{"formula": "Sc₇V₉O₂₄", "sg": "P1, no. 1", "xc": "r2SCAN+U with independent particles and r2SCAN+U's gap", "spread of the absorption onset energy E_onset between polarisations [eV]": 0.32, "high-frequency dielectric constant ε_∞ in the independent-particle approximation": 5.25, "linear absorption coefficient at a wavelength of 589 nm [per μm]": 3.88, "photovoltaic efficiency limit for an absorber thickness of 30 nm [%]": 4.55}
{"formula": "Cu₂VO₃(AsO₄)", "sg": "Cc, no. 9", "xc": "r2SCAN+U with independent particles and r2SCAN+U's gap", "spread of the absorption onset energy E_onset between polarisations [eV]": 0.10, "high-frequency dielectric constant ε_∞ in the independent-particle approximation": 4.41, "linear absorption coefficient at a wavelength of 589 nm [per μm]": 0.00, "photovoltaic efficiency limit for an absorber thickness of 30 nm [%]": 4.44}
{"formula": "Cd₃Te₂S", "sg": "Cc, no. 9", "xc": "r2SCAN with independent particles and HSE06's gap", "spread of the absorption onset energy E_onset between polarisations [eV]": 0.14, "high-frequency dielectric constant ε_∞ in the independent-particle approximation": 6.63, "photovoltaic efficiency limit for an absorber thickness of 500 nm [%]": 26.7, "linear absorption coefficient at a wavelength of 589 nm [per μm]": 4.10}
{"formula": "Hg₃BeS₄", "sg": "I4̄2m, no. 121", "xc": "r2SCAN with independent particles and HSE06's gap", "spread of the absorption onset energy E_onset between polarisations [eV]": 0.15, "high-frequency dielectric constant ε_∞ in the independent-particle approximation": 7.20}
{"formula": "cubic cadmium telluride", "xc": "r2SCAN with independent particles and G0W0's gap", "spread of the absorption onset energy E_onset between polarisations [eV]": 0.00, "high-frequency dielectric constant ε_∞ in the independent-particle approximation": 6.85, "linear absorption coefficient at a wavelength of 589 nm [per μm]": 3.97, "observed": "electronic permittivity = 7.2 (optical dielectric constant)"}
{"formula": "γ-dicalcium silicate", "sg": "Pnma, no. 62", "case": "gap: HSE06, wavelength: 589, thickness: 500", "xc": "r2SCAN with independent particles and HSE06's gap", "spread of the absorption onset energy E_onset between polarisations [eV]": 0.52, "linear absorption coefficient at a wavelength of 589 nm [per μm]": 0.00, "photovoltaic efficiency limit for an absorber thickness of 500 nm [%]": 0.0, "high-frequency dielectric constant ε_∞ in the independent-particle approximation": 2.73, "Abbe number (ν_d)": 61.4}
{"formula": "Ag2CdSiTe4", "sg": "I-4", "xc": "r2SCAN with independent particles and HSE06's gap", "spread of the absorption onset energy E_onset between polarisations [eV]": 0.05, "high-frequency dielectric constant ε_∞ in the independent-particle approximation": 8.43, "photovoltaic efficiency limit for an absorber thickness of 500 nm [%]": 27.3, "linear absorption coefficient at a wavelength of 589 nm [per μm]": 4.65}
{"formula": "ZnAlSbTe", "sg": "R3m, no. 160", "xc": "r2SCAN+rVV10 with independent particles and HSE06's gap", "spread of the absorption onset energy E_onset between polarisations [eV]": 0.39, "high-frequency dielectric constant ε_∞ in the independent-particle approximation": 8.58, "photovoltaic efficiency limit for an absorber thickness of 500 nm [%]": 14.7, "linear absorption coefficient at a wavelength of 589 nm [per μm]": 0.22}
{"formula": "Cu₂MgGeTe₃S", "sg": "Cm, no. 8", "xc": "r2SCAN with independent particles and HSE06's gap", "spread of the absorption onset energy E_onset between polarisations [eV]": 0.08, "high-frequency dielectric constant ε_∞ in the independent-particle approximation": 9.69, "photovoltaic efficiency limit for an absorber thickness of 30 nm [%]": 13.6, "linear absorption coefficient at a wavelength of 589 nm [per μm]": 26.44}
{"formula": "KCuZnTe₂", "sg": "I4̄m2, no. 119", "xc": "r2SCAN+rVV10 with independent particles and HSE06's gap", "spread of the absorption onset energy E_onset between polarisations [eV]": 0.06, "high-frequency dielectric constant ε_∞ in the independent-particle approximation": 6.78, "photovoltaic efficiency limit for an absorber thickness of 500 nm [%]": 13.3, "linear absorption coefficient at a wavelength of 589 nm [per μm]": 0.44}
{"formula": "Ca₃AlAs₃", "sg": "Pnma, no. 62", "xc": "r2SCAN+rVV10 with independent particles and HSE06's gap", "spread of the absorption onset energy E_onset between polarisations [eV]": 0.26, "high-frequency dielectric constant ε_∞ in the independent-particle approximation": 8.52, "photovoltaic efficiency limit for an absorber thickness of 500 nm [%]": 17.9, "linear absorption coefficient at a wavelength of 589 nm [per μm]": 1.85}
{"formula": "ScSbTe₃", "sg": "Pnma, no. 62", "xc": "r2SCAN with independent particles and HSE06's gap", "spread of the absorption onset energy E_onset between polarisations [eV]": 0.18, "high-frequency dielectric constant ε_∞ in the independent-particle approximation": 14.67, "photovoltaic efficiency limit for an absorber thickness of 500 nm [%]": 28.0, "linear absorption coefficient at a wavelength of 589 nm [per μm]": 27.50}
{"formula": "ScSb₃Te₆", "sg": "R3̄m, no. 166", "xc": "r2SCAN with independent particles and HSE06's gap", "spread of the absorption onset energy E_onset between polarisations [eV]": 0.24, "high-frequency dielectric constant ε_∞ in the independent-particle approximation": 25.14, "photovoltaic efficiency limit for an absorber thickness of 500 nm [%]": 19.6, "linear absorption coefficient at a wavelength of 589 nm [per μm]": 66.19}
{"formula": "VO (vanadium monoxide)", "sg": "Pmmn, no. 59", "case": "gap: HSE06, wavelength: 589, thickness: 500", "xc": "r2SCAN+U with independent particles and HSE06's gap", "spread of the absorption onset energy E_onset between polarisations [eV]": 0.18, "linear absorption coefficient at a wavelength of 589 nm [per μm]": 0.00, "photovoltaic efficiency limit for an absorber thickness of 500 nm [%]": 0.3, "high-frequency dielectric constant ε_∞ in the independent-particle approximation": 5.25, "Abbe number (ν_d)": 20.4}
{"formula": "CaCu₂SiTe₃S", "sg": "Cm, no. 8", "xc": "r2SCAN with independent particles and HSE06's gap", "spread of the absorption onset energy E_onset between polarisations [eV]": 0.31, "high-frequency dielectric constant ε_∞ in the independent-particle approximation": 7.85, "photovoltaic efficiency limit for an absorber thickness of 30 nm [%]": 5.03, "linear absorption coefficient at a wavelength of 589 nm [per μm]": 0.36}
{"formula": "Rb₂LiNbSe₄", "sg": "Fddd, no. 70", "xc": "r2SCAN+rVV10 with independent particles and HSE06's gap", "spread of the absorption onset energy E_onset between polarisations [eV]": 0.40, "high-frequency dielectric constant ε_∞ in the independent-particle approximation": 4.81, "photovoltaic efficiency limit for an absorber thickness of 500 nm [%]": 7.4, "linear absorption coefficient at a wavelength of 589 nm [per μm]": 0.00}
{"formula": "InAsS₃", "sg": "Cmc2₁, no. 36", "case": "gap: own, wavelength: 1064, thickness: 500", "xc": "r2SCAN with independent particles and HSEsol's gap", "spread of the absorption onset energy E_onset between polarisations [eV]": 0.13, "linear absorption coefficient at a wavelength of 1064 nm [per μm]": 0.00, "photovoltaic efficiency limit for an absorber thickness of 500 nm [%]": 11.6, "high-frequency dielectric constant ε_∞ in the independent-particle approximation": 9.50}
{"formula": "GeTe", "sg": "Pnma", "case": "gap: HSE06, wavelength: 589, thickness: 500", "xc": "r2SCAN+D4 with independent particles and HSE06's gap", "spread of the absorption onset energy E_onset between polarisations [eV]": 0.09, "linear absorption coefficient at a wavelength of 589 nm [per μm]": 24.34, "photovoltaic efficiency limit for an absorber thickness of 500 nm [%]": 13.6, "high-frequency dielectric constant ε_∞ in the independent-particle approximation": 16.18, "observed": "GeTe (R3m): electronic permittivity = 36 (295 K)"}
{"formula": "Al₂SiTe", "sg": "I4̄2d, no. 122", "xc": "r2SCAN with independent particles and HSE06's gap", "spread of the absorption onset energy E_onset between polarisations [eV]": 0.05, "high-frequency dielectric constant ε_∞ in the independent-particle approximation": 9.37, "photovoltaic efficiency limit for an absorber thickness of 500 nm [%]": 7.7, "linear absorption coefficient at a wavelength of 589 nm [per μm]": 0.03}
{"formula": "Mg₃HgTe₄", "sg": "P4̄3m, no. 215", "xc": "r2SCAN with independent particles and G0W0's gap", "spread of the absorption onset energy E_onset between polarisations [eV]": 0.00, "high-frequency dielectric constant ε_∞ in the independent-particle approximation": 5.71, "photovoltaic efficiency limit for an absorber thickness of 30 nm [%]": 4.06, "linear absorption coefficient at a wavelength of 589 nm [per μm]": 0.00}
{"formula": "γ-Ag2WO4", "sg": "Fd-3m", "case": "gap: HSE06, wavelength: 589, thickness: 500", "xc": "r2SCAN with independent particles and HSE06's gap", "spread of the absorption onset energy E_onset between polarisations [eV]": 0.00, "linear absorption coefficient at a wavelength of 589 nm [per μm]": 0.00, "photovoltaic efficiency limit for an absorber thickness of 500 nm [%]": 0.0, "high-frequency dielectric constant ε_∞ in the independent-particle approximation": 4.13, "Abbe number (ν_d)": 30.5}
{"formula": "Ag₂HgSiSe₂S₂", "sg": "Pmn2₁, no. 31", "xc": "r2SCAN+rVV10 with independent particles and HSE06's gap", "spread of the absorption onset energy E_onset between polarisations [eV]": 0.38, "high-frequency dielectric constant ε_∞ in the independent-particle approximation": 7.05, "photovoltaic efficiency limit for an absorber thickness of 500 nm [%]": 21.9, "linear absorption coefficient at a wavelength of 589 nm [per μm]": 4.62}
{"formula": "CuGaTeS", "sg": "Cc, no. 9", "case": "gap: own, wavelength: 1000, thickness: 500", "xc": "r2SCAN with independent particles and HSEsol's gap", "spread of the absorption onset energy E_onset between polarisations [eV]": 0.23, "linear absorption coefficient at a wavelength of 1000 nm [per μm]": 0.00, "photovoltaic efficiency limit for an absorber thickness of 500 nm [%]": 23.9, "high-frequency dielectric constant ε_∞ in the independent-particle approximation": 8.49}
{"formula": "BaGeS₃", "sg": "P2₁/c, no. 14", "case": "gap: HSE06, wavelength: 589, thickness: 500", "xc": "r2SCAN with independent particles and HSE06's gap", "spread of the absorption onset energy E_onset between polarisations [eV]": 0.06, "linear absorption coefficient at a wavelength of 589 nm [per μm]": 0.00, "photovoltaic efficiency limit for an absorber thickness of 500 nm [%]": 0.4, "high-frequency dielectric constant ε_∞ in the independent-particle approximation": 4.87, "Abbe number (ν_d)": 17.0}